Calculated properties

[PBEsol] wurtzite ZnS (P63mc): a-axis lattice constant = 3.784 Å, lattice constant c = 6.211 Å; vs experiment: a = 3.85, c = 6.29 Å (wurtzite)